According to PBE+U, Ag4FeNi3O8 (#12) has a ΔHf of -0.9 eV/atom.

According to MACE-MPA-0 (machine-learned potential), BaSrNbZrO6 (#47) has a ΔHf of -3.1 eV/atom.

At the SevenNet-l3i5 (machine-learned potential) level, SrZrO3 (#221) (under an applied pressure of 12 GPa) shows a longitudinal wave velocity of the polycrystalline aggregate of 7.759 km/s, a transverse elastic wave velocity in the polycrystal of 4.206 km/s and a Debye temperature from elastic constants of 582.3 K.

According to MACE-MPA-0 (machine-learned potential), ScIn2AlO6 (#187) has a C44 of 81.13 GPa, a Hill-averaged Poisson ratio of 0.311, a longitudinal wave velocity of the polycrystalline aggregate of 6.834 km/s, a transverse elastic wave velocity in the polycrystal of 3.578 km/s and a Debye temperature from elastic constants of 516.6 K.

At the revPBE+D3 level, Ga7P5As2 (#160) ((10-10)-plane biaxial strain: -1.5%) shows a strain energy of 5.015 meV/atom and an average in-plane stress (σxx + σyy)/2 (tensile > 0) of -2.496 GPa.

According to MACE-MPA-0 (machine-learned potential), Fe7PtPd6 (#123) has a volume of 14 Å³/atom.

According to rigid-ion Morse (force field), ordered Sn0.5Ge0.5O2 (#14) ((001)-plane biaxial strain: -0.5%) has a strain energy of 0.786 meV/atom and an average in-plane stress (σxx + σyy)/2 (tensile > 0) of -2.389 GPa.

According to PBEsol, a freestanding sheet of InAsSTe2 has a ΔHf of -0.1 eV/atom.

At the PBE level, InAuO (#67) ((001)-plane biaxial strain: -0.75%) shows a volume of 22 Å³/atom.

At the bond-order (force field) level, wurtzite GaAs (#186) (-1.5% strain applied along the [11-20] axis) shows a lowest optical phonon frequency at Γ (imaginary shown as negative) of 92.70 cm-1.

At the PBE level, TiPtSi2 (#123) shows a volume of 14 Å³/atom.

According to PBEsol, a freestanding sheet of GeSb2S4 (remark: doubtful) has a conduction band minimum below the vacuum level of 5.0 eV.